Calculated properties

crystal	symmetry	theory	polycrystalline shear wave velocity [km s⁻¹]	elastic-constant Debye temperature T<sub>D</sub> [K]
AgI<sub>4</sub>K<sub>2</sub>Tl	P2/m	DFT-PBEsol	1.153	113.8
BaTaNbO6	Cm	DFT-PBEsol	2.647	353.0
Y4Cu3Ir	Im-3m	PET-OMAD-S (machine-learned potential)	2.241	275.8
ordered Ba<sub>1.5</sub>Sr<sub>0.5</sub>Ag<sub>2</sub>Se<sub>3</sub>	Cm	SevenNet-0 (machine-learned potential)	1.604	175.1